Relaxed structures from a DFT study of the In vacancy at the P core of the Lomer edge dislocation in InP (F-43m)

They can include metastable forms and reference structures, such as a clean host or a free molecule. Learned potentials proposed many of the starting structures, and made any amorphous part.

The defect in the dipole's cell (In279P280, charge -3), relaxed in r2SCAN:
559
Lattice="20.6708 -20.9767 -2.0937 20.6722 20.9767 2.0832 0 0 16.707" pbc="T T T"
In 20.714 -18.754 -0.007
P 18.748 -17.189 -0.006
P 22.873 -17.25 -0.007
In 21.272 -12.766 -0.006
In 25.408 -12.793 -0.006
In 17.208 -12.652 -0.004
In 13.13 -12.459 -0.004
P 23.353 -11.256 -0.006
P 27.557 -11.342 -0.005
P 19.282 -11.203 -0.004
P 11.022 -11.1 -0.004
P 15.229 -11.102 -0.003
In 8.95 -6.92 -0.006
In 13.094 -6.919 -0.002
In 17.191 -6.834 -0.001
In 21.211 -6.739 -0.004
In 25.395 -6.717 -0.002
In 29.698 -6.592 -0.015
In 33.689 -6.591 -0.017
P 11.021 -5.538 -0.004
P 6.933 -5.436 -0.011
P 15.111 -5.436 0.002
P 19.125 -5.23 -0.001
P 23.24 -5.228 -0.002
P 27.436 -5.177 0.013
P 35.95 -5.176 0.01
In 9.653 -1.225 -0.006
In 12.391 -1.225 -0.001
In 1.577 -0.76 -0.004
In 5.73 -0.843 -0.008
In 16.314 -0.842 0
In 20.468 -0.76 -0.004
In 24.676 -0.727 0.002
In 38.711 -0.727 -0.004
In 28.903 -0.689 0.067
In 34.484 -0.686 0.065
P 31.693 -4.997 0.195
P 20.251 -20.196 2.082
In 23.133 -15.776 2.082
In 19.013 -15.733 2.084
P 25.286 -14.306 2.082
P 21.12 -14.24 2.084
P 17.114 -14.083 2.085
In 19.3 -9.755 2.085
In 27.581 -9.768 2.081
In 31.693 -9.767 2.079
In 11.022 -9.697 2.084
In 15.218 -9.699 2.085
In 23.38 -9.748 2.083
P 8.922 -8.326 2.082
P 13.121 -8.326 2.086
P 17.27 -8.257 2.087
P 25.459 -8.252 2.082
P 21.315 -8.221 2.084
P 29.625 -8.188 2.081
In 11.022 -4.129 2.085
In 7.067 -4.017 2.078
In 14.977 -4.017 2.091
In 18.886 -3.765 2.087
In 22.994 -3.734 2.083
In 27.274 -3.598 2.081
In 36.113 -3.595 2.078
P 9.074 -2.578 2.082
P 12.969 -2.578 2.088
P 5.265 -2.277 2.081
P 16.778 -2.277 2.089
P 20.855 -2.216 2.085
P 24.994 -2.201 2.082
P 38.394 -2.2 2.077
P 29.326 -2.122 2.081
P 34.061 -2.12 2.078
In 8.511 2.015 2.084
In 13.534 2.015 2.086
In 4.221 2.189 2.085
In 17.824 2.189 2.085
In 22.002 2.222 2.083
In 26.081 2.26 2.081
In 37.308 2.261 2.077
In 29.927 2.721 2.079
In 33.464 2.726 2.08
P 11.022 3.215 2.086
P 6.468 3.618 2.086
P 15.577 3.617 2.085
P 19.843 3.727 2.084
P 23.968 3.786 2.082
P 27.82 4.057 2.08
P 35.571 4.061 2.079
P 31.693 4.455 2.079
In 8.952 8.028 2.085
In 13.094 8.027 2.084
In 17.308 8.184 2.084
In 21.445 8.21 2.081
In 25.509 8.323 2.079
In 29.586 8.517 2.079
P 11.023 9.616 2.087
P 15.159 9.635 2.087
P 19.364 9.72 2.082
P 23.435 9.772 2.079
P 27.487 9.873 2.078
In 25.525 14.142 2.076
In 21.505 14.237 2.079
In 17.321 14.26 2.087
P 19.476 15.749 2.084
P 23.59 15.746 2.078
P 31.691 -4.996 3.964
P 27.436 -5.177 4.149
P 35.95 -5.176 4.146
In 28.902 -0.688 4.094
In 34.484 -0.686 4.092
In 20.709 -18.757 4.17
P 22.868 -17.252 4.17
P 18.745 -17.191 4.177
In 21.271 -12.766 4.173
In 25.408 -12.793 4.169
In 17.207 -12.651 4.173
In 13.129 -12.458 4.171
P 23.352 -11.256 4.171
P 27.556 -11.342 4.166
P 19.281 -11.203 4.174
P 11.022 -11.099 4.173
P 15.229 -11.102 4.174
In 8.95 -6.92 4.171
In 13.094 -6.919 4.175
In 17.191 -6.834 4.176
In 21.21 -6.739 4.173
In 25.395 -6.716 4.166
In 29.699 -6.592 4.177
In 33.688 -6.59 4.172
P 11.021 -5.538 4.173
P 6.933 -5.436 4.167
P 15.111 -5.436 4.18
P 19.125 -5.23 4.174
P 23.24 -5.228 4.168
In 9.653 -1.225 4.172
In 12.391 -1.225 4.176
In 1.577 -0.76 4.173
In 5.73 -0.843 4.17
In 16.314 -0.842 4.178
In 20.467 -0.76 4.173
In 24.676 -0.727 4.163
In 38.711 -0.727 4.157
P 7.941 0.621 4.172
P 14.102 0.621 4.175
P 3.765 0.743 4.173
P 18.279 0.744 4.174
P 22.464 0.78 4.172
P 26.658 0.864 4.179
P 36.73 0.866 4.175
P 30.574 1.336 4.165
P 32.816 1.34 4.166
In 11.022 4.817 4.174
In 6.662 5.114 4.174
In 15.383 5.114 4.173
In 19.584 5.201 4.173
In 23.704 5.242 4.171
In 27.701 5.489 4.166
In 35.688 5.492 4.165
In 31.694 5.805 4.165
P 8.923 6.452 4.174
P 13.122 6.452 4.173
P 17.43 6.671 4.172
P 21.597 6.737 4.171
P 25.604 6.891 4.168
P 29.591 7.127 4.167
P 33.797 7.128 4.168
In 15.135 11.208 4.172
In 19.336 11.228 4.17
In 23.416 11.221 4.167
In 27.498 11.277 4.166
P 17.257 12.725 4.171
P 25.445 12.72 4.165
P 13.091 12.789 4.172
P 21.401 12.755 4.168
In 19.722 17.242 4.169
In 23.83 17.212 4.166
P 21.861 18.761 4.168
In 31.693 -3.634 6.116
In 27.291 -3.666 6.227
In 36.095 -3.665 6.225
P 38.336 -2.204 6.245
P 29.369 -2.117 6.223
P 34.016 -2.116 6.221
In 29.922 2.729 6.232
In 33.47 2.734 6.233
P 20.226 -20.205 6.256
In 23.128 -15.778 6.259
In 19.009 -15.735 6.265
P 25.283 -14.308 6.257
P 21.116 -14.241 6.262
P 17.113 -14.082 6.262
In 19.299 -9.755 6.262
In 27.563 -9.79 6.259
In 11.022 -9.695 6.26
In 15.218 -9.698 6.262
In 23.377 -9.75 6.258
P 8.922 -8.325 6.259
P 13.121 -8.325 6.264
P 17.27 -8.256 6.265
P 25.457 -8.252 6.254
P 21.314 -8.221 6.262
P 29.616 -8.214 6.25
In 11.022 -4.128 6.261
In 7.061 -4.016 6.255
In 14.983 -4.016 6.268
In 18.903 -3.763 6.262
In 23.029 -3.736 6.253
P 9.072 -2.579 6.259
P 12.972 -2.579 6.265
P 5.255 -2.279 6.256
P 16.789 -2.278 6.265
P 20.881 -2.219 6.259
P 25.05 -2.204 6.25
In 8.509 2.014 6.261
In 13.536 2.014 6.263
In 4.217 2.188 6.262
In 17.827 2.188 6.263
In 22.007 2.219 6.26
In 26.084 2.261 6.26
In 37.305 2.261 6.257
P 11.022 3.213 6.262
P 6.465 3.616 6.262
P 15.58 3.616 6.262
P 19.848 3.725 6.261
P 23.972 3.785 6.264
P 27.817 4.063 6.258
P 35.574 4.066 6.257
P 31.694 4.457 6.255
In 8.951 8.028 6.263
In 13.094 8.027 6.262
In 17.309 8.184 6.26
In 21.446 8.21 6.26
In 25.51 8.324 6.256
In 29.586 8.518 6.255
P 11.023 9.616 6.26
P 15.159 9.635 6.257
P 19.364 9.72 6.259
P 23.436 9.773 6.256
P 27.487 9.874 6.255
In 25.525 14.143 6.254
In 21.505 14.238 6.256
In 17.32 14.261 6.255
P 19.476 15.749 6.254
P 23.59 15.746 6.254
In 20.696 -18.763 8.346
P 22.858 -17.257 8.345
P 18.725 -17.205 8.347
In 21.271 -12.764 8.348
In 25.402 -12.799 8.348
P 27.554 -11.351 8.347
P 23.352 -11.256 8.347
In 8.949 -6.918 8.348
In 21.213 -6.737 8.349
In 25.379 -6.73 8.342
In 29.602 -6.657 8.334
In 33.784 -6.657 8.332
P 11.021 -5.537 8.35
P 6.931 -5.435 8.344
P 23.245 -5.223 8.346
P 27.427 -5.173 8.337
P 35.959 -5.172 8.334
P 31.693 -5.058 8.329
In 9.652 -1.224 8.348
In 1.559 -0.764 8.348
In 5.721 -0.844 8.345
In 20.485 -0.765 8.348
In 24.704 -0.74 8.339
In 28.984 -0.682 8.314
In 34.401 -0.681 8.312
In 38.683 -0.739 8.334
P 7.936 0.618 8.348
P 3.752 0.739 8.348
P 18.292 0.739 8.35
P 22.489 0.772 8.346
P 26.706 0.834 8.342
P 36.681 0.835 8.337
P 30.578 1.365 8.339
P 32.812 1.369 8.339
In 19.588 5.198 8.35
In 27.704 5.494 8.343
In 35.686 5.497 8.342
In 31.694 5.807 8.342
P 8.922 6.447 8.349
P 13.123 6.447 8.349
P 17.433 6.669 8.348
P 21.6 6.735 8.349
P 25.604 6.893 8.346
P 29.593 7.131 8.345
P 33.794 7.131 8.345
In 15.152 11.188 8.35
In 19.339 11.226 8.346
In 23.417 11.221 8.345
In 27.498 11.278 8.343
P 17.258 12.724 8.344
P 25.445 12.72 8.343
P 13.099 12.765 8.341
P 21.401 12.756 8.345
In 19.686 17.241 8.338
In 23.813 17.213 8.341
P 21.834 18.758 8.342
In 17.206 -12.649 8.35
In 13.128 -12.455 8.35
P 19.281 -11.202 8.351
P 11.022 -11.096 8.35
P 15.228 -11.1 8.351
In 13.094 -6.918 8.352
In 17.193 -6.832 8.353
P 15.112 -5.435 8.357
P 19.129 -5.228 8.351
In 12.392 -1.225 8.353
In 16.323 -0.844 8.354
P 14.108 0.618 8.35
In 11.022 4.813 8.351
In 6.659 5.111 8.351
In 15.387 5.111 8.35
In 23.708 5.24 8.352
In 11.023 11.186 8.353
P 20.226 -20.205 10.436
In 23.126 -15.781 10.432
In 19.008 -15.736 10.43
P 25.28 -14.313 10.434
P 21.115 -14.242 10.433
P 17.112 -14.083 10.437
In 19.301 -9.754 10.439
In 23.376 -9.752 10.436
In 27.56 -9.794 10.434
In 11.022 -9.694 10.439
In 15.218 -9.697 10.44
P 8.922 -8.325 10.437
P 13.122 -8.324 10.441
P 17.272 -8.255 10.441
P 25.459 -8.251 10.435
P 21.317 -8.218 10.438
P 29.623 -8.208 10.434
In 11.022 -4.128 10.438
In 7.06 -4.015 10.431
In 14.984 -4.015 10.445
In 18.906 -3.763 10.44
In 23.033 -3.737 10.437
In 27.285 -3.673 10.434
In 36.101 -3.672 10.431
In 31.693 -3.539 10.432
P 9.071 -2.578 10.436
P 12.972 -2.579 10.441
P 5.252 -2.279 10.434
P 16.792 -2.279 10.442
P 20.887 -2.219 10.438
P 25.058 -2.206 10.436
P 38.328 -2.205 10.43
P 29.371 -2.115 10.434
P 34.015 -2.113 10.432
In 8.504 2.011 10.437
In 13.54 2.011 10.439
In 4.209 2.185 10.437
In 17.835 2.185 10.438
In 22.019 2.213 10.436
In 26.11 2.239 10.435
In 37.278 2.24 10.431
In 29.921 2.735 10.433
In 33.47 2.74 10.433
P 11.022 3.209 10.437
P 6.459 3.613 10.437
P 15.586 3.612 10.437
P 19.858 3.72 10.436
P 23.991 3.77 10.435
P 27.817 4.064 10.433
P 35.574 4.068 10.432
P 31.693 4.46 10.433
In 8.948 8.016 10.44
In 13.097 8.016 10.439
In 17.313 8.177 10.438
In 21.446 8.212 10.435
In 25.511 8.326 10.433
In 29.588 8.521 10.433
P 11.023 9.604 10.438
P 15.162 9.626 10.438
P 19.364 9.72 10.435
P 23.436 9.774 10.433
P 27.488 9.876 10.432
In 25.523 14.144 10.43
In 17.336 14.247 10.431
In 21.503 14.239 10.432
P 23.587 15.748 10.431
P 19.471 15.753 10.432
In 20.708 -18.758 12.522
P 22.867 -17.253 12.522
P 18.744 -17.191 12.518
In 21.27 -12.767 12.523
In 25.402 -12.8 12.521
In 17.207 -12.652 12.526
In 13.13 -12.458 12.528
P 27.554 -11.351 12.521
P 23.351 -11.258 12.524
P 19.281 -11.203 12.526
P 11.022 -11.099 12.526
P 15.229 -11.102 12.527
In 8.949 -6.918 12.525
In 13.095 -6.918 12.529
In 17.193 -6.832 12.53
In 21.213 -6.737 12.527
In 25.379 -6.73 12.529
In 29.603 -6.658 12.534
In 33.784 -6.657 12.532
P 11.021 -5.537 12.527
P 6.931 -5.435 12.52
P 15.113 -5.435 12.533
P 19.129 -5.228 12.529
P 23.245 -5.223 12.528
P 27.428 -5.173 12.532
P 35.959 -5.173 12.529
P 31.693 -5.057 12.537
In 9.652 -1.224 12.524
In 12.392 -1.224 12.529
In 1.558 -0.765 12.528
In 5.72 -0.844 12.523
In 16.323 -0.844 12.531
In 20.485 -0.765 12.528
In 24.704 -0.74 12.532
In 38.683 -0.739 12.526
P 7.936 0.618 12.525
P 14.108 0.618 12.528
P 3.752 0.739 12.526
P 18.292 0.739 12.528
P 22.489 0.772 12.526
P 26.706 0.834 12.528
P 36.681 0.835 12.524
P 30.578 1.365 12.527
P 32.812 1.37 12.527
In 11.022 4.808 12.526
In 6.657 5.107 12.526
In 15.388 5.107 12.525
In 19.59 5.195 12.523
In 23.708 5.24 12.518
In 27.704 5.494 12.523
In 35.685 5.497 12.523
In 31.694 5.806 12.524
P 8.921 6.442 12.526
P 13.124 6.441 12.526
P 17.435 6.664 12.524
P 21.601 6.734 12.521
P 25.605 6.892 12.52
P 29.594 7.13 12.52
P 33.794 7.131 12.521
In 11.023 11.173 12.526
In 15.156 11.183 12.525
In 19.34 11.224 12.524
In 23.415 11.222 12.521
In 27.497 11.279 12.521
P 17.257 12.725 12.524
P 25.444 12.721 12.519
P 13.093 12.769 12.526
P 21.399 12.758 12.522
In 19.683 17.239 12.523
In 23.809 17.214 12.519
P 21.828 18.757 12.521
In 28.984 -0.682 12.554
In 34.402 -0.681 12.552
P 20.251 -20.197 14.611
In 23.132 -15.777 14.611
In 19.012 -15.734 14.611
P 25.286 -14.306 14.612
P 21.119 -14.24 14.612
P 17.114 -14.084 14.614
In 19.3 -9.756 14.615
In 23.377 -9.751 14.613
In 27.563 -9.79 14.609
In 11.022 -9.697 14.615
In 15.218 -9.699 14.616
P 8.922 -8.326 14.613
P 13.121 -8.326 14.617
P 17.271 -8.257 14.617
P 25.457 -8.253 14.616
P 21.315 -8.221 14.614
P 29.617 -8.213 14.618
In 11.022 -4.128 14.615
In 7.061 -4.016 14.608
In 14.983 -4.015 14.622
In 18.903 -3.763 14.619
In 23.029 -3.736 14.621
In 27.291 -3.666 14.641
In 36.095 -3.665 14.638
P 9.072 -2.578 14.612
P 12.972 -2.579 14.618
P 5.254 -2.279 14.612
P 16.789 -2.278 14.62
P 20.882 -2.219 14.617
P 25.051 -2.205 14.621
P 38.336 -2.204 14.615
P 29.37 -2.118 14.645
P 34.016 -2.116 14.643
In 8.508 2.012 14.614
In 13.537 2.012 14.616
In 4.216 2.187 14.614
In 17.828 2.187 14.614
In 22.008 2.218 14.612
In 26.084 2.26 14.609
In 37.304 2.261 14.605
In 29.922 2.729 14.634
In 33.47 2.734 14.633
P 11.022 3.211 14.615
P 6.464 3.615 14.615
P 15.581 3.614 14.615
P 19.849 3.724 14.613
P 23.972 3.784 14.606
P 27.818 4.063 14.608
P 35.574 4.066 14.608
P 31.693 4.457 14.611
In 8.948 8.016 14.614
In 13.097 8.016 14.613
In 17.314 8.177 14.611
In 21.447 8.209 14.61
In 25.51 8.323 14.61
In 29.587 8.518 14.611
P 11.023 9.604 14.614
P 15.162 9.625 14.612
P 19.365 9.718 14.612
P 23.436 9.772 14.608
P 27.487 9.874 14.608
In 25.523 14.144 14.607
In 17.337 14.247 14.617
In 21.503 14.239 14.611
P 23.587 15.748 14.608
P 19.471 15.753 14.614
In 31.693 -3.634 14.749
P 7.941 0.62 16.703
P 14.102 0.621 16.705
P 3.765 0.743 16.703
P 18.279 0.743 16.704
P 22.465 0.78 16.701
P 26.658 0.864 16.691
P 36.73 0.865 16.687
P 30.575 1.335 16.701
P 32.816 1.34 16.701
In 11.022 4.814 16.703
In 6.66 5.112 16.704
In 15.385 5.112 16.703
In 19.584 5.199 16.701
In 23.704 5.242 16.699
In 27.701 5.489 16.7
In 35.688 5.492 16.7
In 31.694 5.805 16.7
P 8.923 6.448 16.705
P 13.122 6.448 16.704
P 17.43 6.67 16.703
P 21.597 6.736 16.699
P 25.604 6.891 16.698
P 29.591 7.127 16.698
P 33.796 7.128 16.698
In 11.023 11.186 16.7
In 15.153 11.187 16.7
In 19.339 11.225 16.701
In 23.416 11.22 16.697
In 27.498 11.277 16.697
P 17.259 12.724 16.705
P 25.445 12.72 16.695
P 13.099 12.764 16.709
P 21.401 12.755 16.697
In 19.686 17.241 16.707
In 23.813 17.213 16.698
P 21.834 18.758 16.7
